Calculated properties

At the r2SCAN+rVV10 level, the reaction Mo(CO)6 → MoC6O6(NH2)* (in which the surface's Si-N bond parts, with what it took from the surface in brackets) at a full inhibitor layer of HCOOH (bound by HCOOH + NH2* → CHO2* + NH3; 4.3 per nm²), less one molecule per cell, on a-Si3N4 with an areal density of 4.3 per nm² for NH2 and 4.3 per nm² for NH (surface cell area 1.16 nm²) (remark: an unconfirmed saddle; one patch of a glass that a learned potential made; the slab has a lower form) shows a Bader partial charge on the reacting Si atom in the transition-state structure of 3.18 e, a Bader partial charge on the reacting N atom in the transition-state structure of -1.72 e, a Bader partial charge on the reacting C atom in the transition-state structure of 0.92 e and a Bader partial charge on the reacting O atom in the transition-state structure of -1.30 e. At the r2SCAN+rVV10 level, the reaction benzotriazole → C6H4N3* + H* (by N-H scission, opening one of the surface's Si-O bonds) on methyl-functionalized amorphous SiO2 (model of SiOCH) with 2.8 Si-CH3/nm² and 1.4 OH/nm² (surface cell area 1.45 nm²) (remark: one patch of a glass that a learned potential made; the slab may have a lower form) shows a Bader partial charge on the reacting Si atom in the transition-state structure of 3.34 e, a Bader partial charge on the reacting O atom in the transition-state structure of -1.55 e and a Bader partial charge on the reacting H atom in the transition-state structure of 0.60 e.